First-principles data

K2CdH4 (I4/mmm, #139); SevenNet-0 (machine-learned potential); formation energy from the elements: -0.1 eV per atom
Nb2MoO6 (P-31m, #162), P-31m site ordering, fraction of unlike pairs = 33%; PBEsol; formation energy from the elements: -2.4 eV per atom
U2PtC2 (I4/mmm, #139); PBEsol; formation energy from the elements: -0.3 eV per atom
Ca4SSe3 (R-3m, #166); LDA (remark: doubtful: it includes the strain energy of another functional's geometry); formation energy from the elements: -2.1 eV per atom
MnCoFe6Pt2Ni6 (Cm, #8); PBEsol; formation energy from the elements: 0.0 eV per atom
Y2O (I41/amd, #141); HSE06 (remark: doubtful: it includes the strain energy of another functional's geometry); formation energy from the elements: -2.0 eV per atom
Pt5S8Se2 (P-3m1, #164); rev-vdW-DF2; formation energy from the elements: -0.5 eV per atom
NbWAl6 (Cmmm, #65); LDA (remark: doubtful: it includes the strain energy of another functional's geometry); formation energy from the elements: -0.3 eV per atom
SrRh6Sn3P (P-6m2, #187); r²SCAN-L (remark: doubtful: it includes the strain energy of another functional's geometry); formation energy from the elements: -0.6 eV per atom
CaIrFeP2 (I-4m2, #119); TM; formation energy from the elements: -0.8 eV per atom
InGaAs2 (Fd-3m); LDA (remark: doubtful: it includes the strain energy of another functional's geometry); formation energy from the elements: -0.1 eV per atom
HfZrSiP (P-6m2, #187); rSCAN (remark: doubtful: it includes the strain energy of another functional's geometry); formation energy from the elements: -1.1 eV per atom